{"formula": "bixbyite indium oxide", "sg": "Ia-3, no. 206", "case": "Sn_In–O_i pair, charge 0, spin 1/2, on the In site with 6 O at a mean 2.19 Å, about C1 symmetry, nucleus: In with 6 O at 2.12 to 2.28 Å, 2.53 Å from the atom with the most spin", "xc": "HSE06", "remark": "this charge is never the stable one; the isotropic part lacks core polarization", "indium-115 isotropic HFC constant [MHz]": -105, "axial hyperfine parameter b for indium-115 (with A∥ = a + 2b) [MHz]": 3.36}